Calculated properties

tetragonal MoMn<sub>2</sub>GaN (space group P4/mmm, No. 123) | r²SCAN | number of 4p electrons per gallium atom in filled states: 2.5 | Ga 4p-band center vs. E<sub>F</sub> (occupied states): -3.58 eV | number of 2p electrons per nitrogen atom in filled states: 4.2 | N 2p-band center vs. E<sub>F</sub> (occupied states): -6.89 eV
rhombohedral PbTiO<sub>3</sub> (space group R-3c, No. 167) | HSE06 | computed E<sub>gap</sub>: 2.68 eV